Simulation summary

At the r²SCAN level, the (110) surface of NbWGe4 in C2/m (12.4 Å film) shows a γ_surf of 1.7 J m-2.

At the DFT-LDA level, a Ti10Sn7(10-11) slab in P-31m, trigonal (thickness t = 8.7 Å) (remark: doubtful: it includes the strain energy of another functional's geometry) shows a γ_surf of 1.6 J m-2.

According to r²SCAN, an Y2ScGa6(10-10) slab in P6/mmm, hexagonal (thickness t = 19.0 Å) (remark: doubtful: it includes the strain energy of another functional's geometry) has a γ_surf of 1.2 J m-2.

At the GGA-PBEsol level, a Mg5Rh6Te(010) slab in Cmmm, orthorhombic (thickness t = 6.6 Å) shows a γ_surf of 1.8 J m-2.

According to r²SCAN, an ordered Hg0.5Zn0.5Te(010) slab in Pna21, orthorhombic (thickness t = 8.9 Å) has a γ_surf of 0.2 J m-2.

At the GGA-PBEsol level, an IrAl3(110) slab in Pnma, orthorhombic (thickness t = 7.8 Å) shows a γ_surf of 1.6 J m-2.

At the HSE level, a NiSn6Bi(110) slab in C2/m, monoclinic (thickness t = 10.3 Å) (remark: doubtful: it includes the strain energy of another functional's geometry) shows a γ_surf of 0.5 J m-2.

According to DFT-LDA, the (0001) surface of Pd3AuSb8 in R-3 (7.5 Å film) (remark: doubtful: it includes the strain energy of another functional's geometry) has a γ_surf of 1.1 J m-2.

At the HSE level, a calcium monoaluminate(010) slab in P21/m, monoclinic (thickness t = 9.4 Å) shows a γ_surf of 1.0 J m-2.

At the HSE level, the (11-20) surface of TaMo6 in R-3 (5.9 Å film) (remark: doubtful: it includes the strain energy of another functional's geometry) shows a γ_surf of 3.6 J m-2.

According to rigid-ion Morse (force field), a Ni2Ge3O8(100) slab in C2/m, monoclinic (thickness t = 4.7 Å) has a γ_surf of 0.9 J m-2.

According to GGA-PBEsol, a Ti2RhN(11-20) slab in R-3m, rhombohedral (thickness t = 5.8 Å) has a γ_surf of 2.5 J m-2.

According to DFT-LDA, the (110) surface of RhCo3 in P4/mmm (5.4 Å film) (remark: doubtful: it includes the strain energy of another functional's geometry) has a γ_surf of 3.3 J m-2.

At the r²SCAN level, a ZrTa3Ga2(110) slab in Fmm2, orthorhombic (thickness t = 8.9 Å) shows a γ_surf of 2.3 J m-2.

At the r²SCAN level, the (010) surface of Lu2S2Te in Immm (10.4 Å film) shows a γ_surf of 0.5 J m-2.

At the r²SCAN level, an Au5Ag4In2(010) slab in Pbam, orthorhombic (thickness t = 9.3 Å) shows a γ_surf of 0.7 J m-2.

According to r2SCAN+rVV10, a TiPd(110) slab in P4/mmm, tetragonal (thickness t = 3.9 Å) has a γ_surf of 2.2 J m-2.

At the PET-OMat-S (machine-learned potential) level, a WPtNi(110) slab in I4mm, tetragonal (thickness t = 7.7 Å) shows a γ_surf of 2.5 J m-2.

According to DFT-LDA, a Sc5SeS5(100) slab in C2/m, monoclinic (thickness t = 10.9 Å) (remark: doubtful: it includes the strain energy of another functional's geometry) has a γ_surf of 1.8 J m-2.

According to HSE, a Mg4RhPd2Au(11-20) slab in R-3m, rhombohedral (thickness t = 11.1 Å) (remark: doubtful: it includes the strain energy of another functional's geometry) has a γ_surf of 1.2 J m-2.

According to SevenNet-l3i5 (machine-learned potential), a ZrNbAlC(11-20) slab in P-6m2, hexagonal (thickness t = 7.9 Å) has a γ_surf of 1.8 J m-2.

At the r2SCAN+SOC level, a Zr2PdSi2(100) slab in Immm, orthorhombic (thickness t = 5.7 Å) (remark: doubtful: it includes the strain energy of another functional's geometry) shows a γ_surf of 2.2 J m-2.

At the DFT-LDA level, a C40 niobium disilicide(11-20) slab in P6422, hexagonal (thickness t = 6.4 Å) (remark: doubtful: it includes the strain energy of another functional's geometry) shows a γ_surf of 2.4 J m-2.

According to HSE, a CoNi2(001) slab in C2/c, monoclinic (thickness t = 12.0 Å) (remark: doubtful: it includes the strain energy of another functional's geometry) has a γ_surf of 1.7 J m-2.